Simulation summary

Formula  Symmetry  System  Method  Atomic volume [Å³/atom]
Sn4Ge2S3Te3  P2/m  -  SevenNet-l3i5 (machine-learned potential)  27.6
trigonal NaBaVF6  P312, #149  (0001) biaxial strain, ε = -1%  HSE06 hybrid DFT  16.4